Q: What does PBE+D3(BJ) give for a Hg-on-In substitution (site 2 of 2) in γ-InSe (R3m, no. 160) (1 in 14)?
A: The lattice parameter along the a axis is 4.046 Å, the c-axis lattice parameter is 24.49 Å, the ⟨d⟩ from the doped site to its 4 NNs is 2.726 Å and the change in cell volume per atom is -0.644 %.

Task: estimate the PBEsol result for a (10-10)-oriented surface of RuScGe (P-62m, no. 189) (5.9 Å film).
Answer: electronic density of states near the Fermi level (within about 0.2 eV) 0.838 states/eV per atom

Q: What does PBE give for a (010)-oriented surface of CoScSi (Pnma, no. 62) (6.0 Å film)?
A: The specific surface energy is 2.03 J m-2.

Q: What does PBEsol give for a neutral Sb-on-Bi antisite (next to 3 Se and 3 Te) in a sheet of BiSbSeTe2 (20-atom cell) (remark: doubtful)?
A: The IP is 5.75 eV.